Simulation summary

Crystal, Space group, Method, Remark, Formation energy [eV/atom]
rhombohedral AlGa2Y2N5, "R3m, rhombohedral", r²SCAN+rVV10, doubtful: it includes the strain energy of another functional's geometry, -1.1
orthorhombic SnZnAgSc, "Pmmm, orthorhombic", r2SCAN meta-GGA, -, -0.3